First-principles data

formula  case  functional  remark  result
InGaZnO4 (R3m) with Zr on 25% of the Zn sites (3.1×10²¹ cm⁻³)  crystal with Ga and Zn in separate layers, periodic array of neutral dopants, at the undoped r2SCAN lattice, no spin-orbit coupling  TASK on r²SCAN geometries  not checked against measurements  free-electron count per dopant 2
3C-SiC (F-43m) with P on 3.12% of the Si sites (1.5×10²¹ cm⁻³)  periodic array of neutral dopants, at the undoped r2SCAN lattice, no spin-orbit coupling  HSE06 on r²SCAN geometries  not checked against measurements  free-electron count per dopant 1; calculated band gap Eg of the undoped host 2.223 eV
InGaZnO4 in the R3m structure with 25% Zr occupancy of the In positions (dopant density 3.1×10²¹ cm⁻³)  crystal with separate Ga and Zn layers, neutral dopants in a periodic supercell, undoped r2SCAN lattice parameters, without SOC  LAK on r²SCAN geometries  not checked against measurements  free-electron count per dopant 1
cubic SiC (3C, F-43m) doped with 4.5×10²⁰ cm⁻³ Te (0.926% of the C sites)  neutral dopants in a periodic supercell, undoped r2SCAN lattice parameters, without SOC  LAK on r²SCAN geometries  not checked against measurements  free-electron count per dopant 2
3C-SiC (F-43m) with Bi on 0.926% of the Si sites (4.5×10²⁰ cm⁻³)  periodic array of neutral dopants, at the undoped r2SCAN lattice, no spin-orbit coupling  LAK on r²SCAN geometries  not checked against measurements  free-electron count per dopant 1
Si-doped ZnO (P63mc, 2.08% of Zn sites substituted, 8.8×10²⁰ cm⁻³)  neutral dopants in a periodic supercell, undoped r2SCAN lattice parameters, without SOC  LAK on r²SCAN geometries  not checked against measurements  free-electron count per dopant 2
InP:Se (F-43m, [Se] = 1.2×10²¹ cm⁻³, 6.25% of the P sublattice)  periodic doping, neutral charge state, lattice vectors held at pristine r2SCAN+rVV10 values, SOC off  LAK on r²SCAN geometries  not checked against measurements  free-electron count per dopant 1
Hf-doped ZnO (P63mc, 2.08% of Zn sites substituted, 8.8×10²⁰ cm⁻³)  neutral dopants in a periodic supercell, undoped r2SCAN lattice parameters, without SOC  DFT-r2SCAN  not checked against measurements  free-electron count per dopant 2